Computed values

* GaAs (gallium(III) arsenide) (space group F-43m, No. 216), slip by 1/2[1-10] on the (111) plane, shuffle-set slip, in-plane biaxial strain of +2% (positive = tensile): r²SCAN (remark: not checked against measurements) unstable stacking fault energy γ_usf with in-plane relaxation also allowed 1276 mJ/m², normalised shear displacement at the peak of the γ-line, relaxed laterally and along the normal 0.5
* Ti (titanium) (space group P6₃/mmc, No. 194), slip by 1/3[-1-123] on the (11-22) plane: LDA on r2SCAN geometries (remark: not checked against measurements) γus (normal relaxation only) 1122 mJ/m²
* ZnSe (zinc(II) selenide) (space group F-43m, No. 216), slip by 1/2[1-10] on the (111) plane, on the shuffle plane, 3% out-of-plane stretch, constant-stress work term included: HSE06 on r2SCAN geometries (remark: not checked against measurements) unstable stacking fault energy γ_usf with in-plane relaxation also allowed 764 mJ/m²
* AlIr (space group Pm-3m, No. 221), slip along [001] on the (110) plane, biaxially compressed by 2% in the plane: PBEsol on r2SCAN geometries (remark: not checked against measurements; the true top may lie between two points) unstable stacking fault energy γ_usf with in-plane relaxation also allowed 705 mJ/m²